First-principles data

According to DFT (r2SCAN), antimony at the Σ7 (21-30)[0001] symmetric tilt grain boundary in hcp ruthenium (substituting on the most open Ru site, one solute atom per 0.61 nm²) (remark: this method missed its lab check) has a solute binding energy relative to a substitutional site in bulk Ru, negative if bound of -1.40 eV.